Simulation summary

crystal & functional & remark & ΔE‡ from the separately adsorbed reactants [eV] \\
\hline
reaction Mo(CH2CHCH2)Cp(CO)2* + O* → Mo(CH2CHCH2)(CO)2* + cyclo[CH(O)CHCHCHCH]* on Mo(111) & r2SCAN+rVV10//rev-vdW-DF2 & the same calculation in rev-vdW-DF2 missed its lab check; the barrier may be far too high, as the path may not begin at the reactant's lowest pose; only an estimate, as no saddle converged & 2.14 \\
the reaction CH3C(O)2CHC(CH)O* + O* → CH3C(O)2CHC(C)O* + OH* on Ir(100) & r2SCAN+rVV10//rev-vdW-DF2 & the same calculation in rev-vdW-DF2 missed its lab check & 1.05 \\
the reaction Al(CH3CH(CH2)CH3)2* + ZrF4* → Al(CH3CH(CH2)CH3)2F* + ZrF3* on Al-terminated D023-ZrAl3(110) & rev-vdW-DF2 & this method missed its lab check; the saddle has no imaginary mode on a rigid slab & 0.96 \\